Simulation summary

α-cristobalite SiO₂(101) with a single-silanol density of 4.9 nm⁻², band of the symmetric C-H stretch of CH2 bonded to C and O (the lower in wavenumber of 2 such; one mode per cell) at the reacting site after the step O-HfCl3* + glycol → O-HfCl2(OCH2CH2OH)* + HCl (earlier: HfCl4 binds at O-H and loses Cl as HCl), 1.6 nm² cell; rev-vdW-DF2 (remark: the product may have lower forms); mean length of the stretching bonds: 1.107 Å